A Ga atom (bonded to 4 O; 3.36 Å from the defect) at interstitial H (charge -1; as H on metal; nearest metals Ga at 1.6 Å, Ga at 2.2 Å, Ga at 3.0 Å, Zn at 3.1 Å and Zn at 3.3 Å) in amorphous Ga-Zn mixed oxide with a molar Ga-to-Zn ratio of 1:1 was studied in HSE06 on r2SCAN geometries (remark: such values missed their lab check; a learned potential made the glass; usually not the lowest form at this charge), where its quadrupole coupling C_Q of ⁷¹Ga equals 13.5 MHz. A Ga atom (bonded to 4 O; 3.73 Å from the defect) at an O vacancy holding two H (charge 0; as two H on metals; the missing O was bonded to 1 In, 2 Ga and 1 Zn; nearest metals Zn at 1.9 Å, Ga at 2.0 Å, In at 2.2 Å, Ga at 3.0 Å and Ga at 3.2 Å) in amorphous In-Ga-Zn oxide (In:Ga:Zn = 1:2:1) was studied in LAK on r2SCAN geometries (remark: such values missed their lab check; a learned potential made the glass; includes a lasting rearrangement of the glass), where its quadrupole coupling C_Q of ⁷¹Ga equals 38.8 MHz. Within LAK on r2SCAN geometries, a Ga atom (bonded to 4 O; 3.93 Å from the defect) at an O vacancy holding two H (charge +2; as one H on metal and a hydroxyl; the missing O was bonded to 2 Ga and 1 Zn; nearest metals Ga at 1.7 Å, Zn at 1.9 Å, Ga at 2.5 Å, Ga at 3.1 Å and In at 3.5 Å) in amorphous In-Ga-Zn oxide (In:Ga:Zn = 1:3:2) (remark: such values missed their lab check; a learned potential made the glass) is found to have a quadrupole coupling C_Q of ⁷¹Ga of 16.5 MHz. A Ga atom (bonded to 5 O; to 4 O without the defect; 2.62 Å from the defect) at interstitial H (charge -1; as a hydroxyl; nearest metals Zn at 2.6 Å, Ga at 2.6 Å, In at 2.8 Å, Ga at 2.9 Å and Zn at 3.3 Å) in a-In–Ga–Zn–O with cation ratio In:Ga:Zn = 3:2:1 was studied in r2SCAN (remark: such values missed their lab check; a learned potential made the glass; metals trap two of the electrons, and in HSE06 such forms are almost never as stable as charge +1; includes a lasting rearrangement of the glass), where its quadrupole coupling C_Q of ⁷¹Ga equals 9.9 MHz and its field-gradient asymmetry η equals 0.55. Within r2SCAN with semicore states, a Ga atom (bonded to 4 O at 1.81 to 1.89 Å) (the lower in coupling of 2 such) in low-density a-InGaZnO$_4$ model with ρ = 4.75 g·cm⁻³ (defect-free, melt-quenched sample 7) (remark: such values missed their lab check; a learned potential made the glass) is found to have a quadrupole coupling C_Q of ⁷¹Ga of -18.4 MHz. A Ga atom (neighbours O at 1.82, 1.84, 1.89 and 1.91 Å; nearest metal Ga at 3.24 Å; 2.31 Å from the defect) at interstitial H (charge +1; as a hydroxyl; nearest metals Ga at 2.2 Å, Ga at 2.3 Å, Ga at 2.6 Å, Ga at 2.8 Å and Ga at 3.4 Å) in amorphous Ga-Zn mixed oxide with a molar Ga-to-Zn ratio of 2:1 was studied in r2SCAN (remark: such values missed their lab check; a learned potential made the glass), where its quadrupole coupling C_Q of ⁷¹Ga equals -19.5 MHz and its field-gradient asymmetry η equals 0.54. A Ga atom (bonded to 4 O; 2.95 Å from the defect) at interstitial H (charge +1; as a hydroxyl; nearest metals Ga at 2.5 Å, In at 2.7 Å, Ga at 2.9 Å, Ga at 3.2 Å and In at 3.2 Å) in amorphous In-Ga mixed oxide with a molar In-to-Ga ratio of 3:1 was studied in HSE06 on r2SCAN geometries (remark: such values missed their lab check; a learned potential made the glass), where its quadrupole coupling C_Q of ⁷¹Ga equals 20.9 MHz. Within LAK on r2SCAN geometries, a Ga atom (bonded to 4 O at 1.80 to 1.97 Å) in amorphous In-Ga-Zn oxide (In:Ga:Zn = 2:1:1) (defect-free, quenched sample 2) (remark: such values missed their lab check; a learned potential made the glass) is found to have a quadrupole coupling C_Q of ⁷¹Ga of -27.7 MHz. Within r2SCAN, a Ga atom (with a share of the trapped electrons; neighbours O at 1.81, 1.87 and 1.93 Å; nearest metal In at 2.90 Å; 1.49 Å from the defect) at an O vacancy (charge 0; the missing O was bonded to 3 In and 1 Ga; nearest metals Ga at 1.5 Å, In at 1.8 Å, In at 2.3 Å, In at 2.8 Å and In at 3.8 Å) in a-In–Ga–Zn–O with cation ratio In:Ga:Zn = 4:1:1 (remark: such values missed their lab check; a learned potential made the glass) is found to have a quadrupole coupling C_Q of ⁷¹Ga of -20.7 MHz and a field-gradient asymmetry η of 0.73. Within LAK on r2SCAN geometries, a Ga atom (bonded to 4 O at 1.82 to 1.91 Å) (the lower in coupling of 2 such) in a-In–Ga–Zn–O with cation ratio In:Ga:Zn = 2:2:1 (defect-free, melt-quenched sample 6) (remark: such values missed their lab check; a learned potential made the glass) is found to have a quadrupole coupling C_Q of ⁷¹Ga of 18.6 MHz. A Ga atom (bonded to 4 O; 2.86 Å from the defect) at interstitial H (charge +1; as a hydroxyl; nearest metals Ga at 2.4 Å, Ga at 2.6 Å, In at 2.6 Å, Ga at 2.8 Å and Ga at 2.9 Å) in amorphous In-Ga-Zn oxide (In:Ga:Zn = 1:4:1) was studied in LAK on r2SCAN geometries (remark: such values missed their lab check; a learned potential made the glass; includes a lasting rearrangement of the glass), where its quadrupole coupling C_Q of ⁷¹Ga equals 25.4 MHz. A Ga atom (bonded to 4 O; 3.70 Å from the defect) at interstitial H (charge -1; as H on metal; nearest metals Ga at 1.7 Å, In at 1.9 Å, In at 3.0 Å, Ga at 3.0 Å and In at 3.2 Å) in a-In–Ga–Zn–O with cation ratio In:Ga:Zn = 2:1:2 was studied in r2SCAN (remark: such values missed their lab check; a learned potential made the glass; usually not the lowest form at this charge), where its quadrupole coupling C_Q of ⁷¹Ga equals 20.8 MHz and its field-gradient asymmetry η equals 0.41. Within r2SCAN, a Ga atom (bonded to 4 O at 1.78 to 1.92 Å) in amorphous In-Ga mixed oxide with a molar In-to-Ga ratio of 1:1 (defect-free, melt-quenched sample 1) (remark: such values missed their lab check; a learned potential made the glass) is found to have a quadrupole coupling C_Q of ⁷¹Ga of -24.4 MHz and a field-gradient asymmetry η of 0.66. A Ga atom (bonded to 4 O; 2.35 Å from the defect) at interstitial H (charge +1; as a hydroxyl; nearest metals Ga at 2.4 Å, In at 2.6 Å, In at 2.9 Å, Zn at 3.0 Å and Ga at 3.1 Å) in a-In–Ga–Zn–O with cation ratio In:Ga:Zn = 2:3:1 was studied in HSE06 on r2SCAN geometries (remark: such values missed their lab check; a learned potential made the glass; includes a lasting rearrangement of the glass), where its quadrupole coupling C_Q of ⁷¹Ga equals 17.5 MHz. Within LAK on r2SCAN geometries, a Ga atom (bonded to 5 O; to 4 O without the defect; 3.75 Å from the defect) at an O vacancy (charge +2; the missing O was bonded to 2 Ga and 1 Zn; nearest metals Zn at 1.9 Å, Ga at 2.2 Å, Zn at 2.5 Å, Zn at 2.6 Å and Ga at 2.9 Å) in a-In–Ga–Zn–O with cation ratio In:Ga:Zn = 1:1:2 (remark: such values missed their lab check; a learned potential made the glass; includes a lasting rearrangement of the glass) is found to have a quadrupole coupling C_Q of ⁷¹Ga of 17.5 MHz. A Ga atom (bonded to 4 O at 1.80 to 1.86 Å) in Ga$_2$O$_3$ in the amorphous state (defect-free, melt-quenched sample 2) was studied in HSE06 on r2SCAN geometries (remark: such values missed their lab check; a learned potential made the glass), where its quadrupole coupling C_Q of ⁷¹Ga equals 11.6 MHz. A Ga atom (bonded to 4 O at 1.81 to 1.89 Å) in amorphous In-Ga oxide (In:Ga = 1:5) (defect-free, quenched sample 1) was studied in HSE06 on r2SCAN geometries (remark: such values missed their lab check; a learned potential made the glass), where its quadrupole coupling C_Q of ⁷¹Ga equals 24.4 MHz. Within HSE06 on r2SCAN geometries, a Ga atom (bonded to 4 O at 1.83 to 1.86 Å) in a-In–Ga–Zn–O with cation ratio In:Ga:Zn = 5:1:3 (defect-free, melt-quenched sample 2) (remark: such values missed their lab check; a learned potential made the glass) is found to have a quadrupole coupling C_Q of ⁷¹Ga of 10.9 MHz. A Ga atom (bonded to 4 O at 1.83 to 1.86 Å) in a-In–Ga–Zn–O with cation ratio In:Ga:Zn = 3:1:1 (defect-free, melt-quenched sample 2) was studied in r2SCAN (remark: such values missed their lab check; a learned potential made the glass), where its quadrupole coupling C_Q of ⁷¹Ga equals 15.2 MHz and its field-gradient asymmetry η equals 0.82. Within HSE06 on r2SCAN geometries, a Ga atom (bonded to 4 O; 3.52 Å from the defect) at an O vacancy holding one H (charge -1; as H on metal; the missing O was bonded to 3 Ga; nearest metals Ga at 1.3 Å, Ga at 2.0 Å, Ga at 2.4 Å, Ga at 3.0 Å and Ga at 3.5 Å) in amorphous Ga-Zn oxide (Ga:Zn = 5:1) (remark: such values missed their lab check; a learned potential made the glass; metals trap two of the electrons, and in HSE06 such forms are almost never as stable as charge +1) is found to have a quadrupole coupling C_Q of ⁷¹Ga of -16.4 MHz.